Calculated properties

When Pb8S3Se5 (Pm) is calculated with HSE, the calculated band gap is 0.80 eV.
We ran GGA-PBE on Hf2Zr3VN6 (C2) (+3% uniaxial strain along [010], other dimensions held) and found that its calculated band gap is 0.00 eV.
When hexagonal HfWAlC (P-6m2) (at a pressure of 8 GPa) is calculated with GGA-PBEsol, the calculated band gap is 0.00 eV.
We ran rev-vdW-DF2 on orthorhombic ordered Sn0.5Ge0.5O (Cmc2_1) (at a pressure of 1 GPa) and found that its calculated band gap is 1.43 eV.
When orthorhombic AlNbO4 (Cmmm) (+1% axial strain in the [001] direction) is calculated with HSE06@PBE, the calculated band gap is 3.51 eV.
We ran B3LYP on monoclinic ordered Mg0.125Cd0.375Zn0.5O (Pm) (+0.75% axial strain in the [001] direction) and found that its calculated band gap is 2.19 eV.
We ran vdW-DF on NaCuB2Te4 (I422) (at 8 GPa) and found that its calculated band gap is 0.00 eV.
When MgCdZn2Se4 (Cm) is calculated with HSE06@PBE, the calculated band gap is 2.24 eV.
When Ruddlesden-Popper Ba2SnO4 (I4/mmm) is calculated with PBE0@PBE, the calculated band gap is 4.79 eV.
When rhombohedral PdCoGe4 (R-3m) (at a pressure of 10 GPa) is calculated with GGA-PBEsol, the calculated band gap is 0.00 eV.
When a 2D sheet of ordered W0.5Mo0.5S2 is calculated with r²SCAN, the calculated band gap is 1.75 eV.
We ran RPBE on tetragonal Zr2PtNi (P4/mmm) and found that its calculated band gap is 0.00 eV.